Calculated properties

otherwise H-passivated Si(001)-(2×1) surface, gain peak (mostly the antisymmetric Si-H stretch of SiH3 bonded to Ge) in the infrared difference spectrum (after less before, reacting groups only, field normal to the surface, 20 cm-1 line width) of the step SiH3Cl(g) → SiH3* + Cl* (at neighbouring atoms of two dimers in one row (bare Ge and bare Ge)), cell area 2.4 nm² by r²SCAN+rVV10 (remark: the product may have lower forms) -> harmonic wavenumber 2236 cm⁻¹
(101) surface of α-cristobalite SiO$_{2}$ with 4.9 NH$_{2}$ groups per nm², band of the antisymmetric deformation of CH3 bonded to C (mixed with the scissor of CH2 bonded to C and N; antisymmetric deformation of CH3 bonded to N; 7 modes per cell) at the reacting site after the step N-H* + Hf(NEtMe)4 → N-Hf(NEtMe)3* + HNEtMe, cell area 1.6 nm² by rev-vdW-DF2 (remark: such values missed their lab check in r2SCAN+rVV10; one of several forms of this termination; the product may have lower forms) -> intensity-weighted ⟨ν̃_harm⟩ 1435 cm⁻¹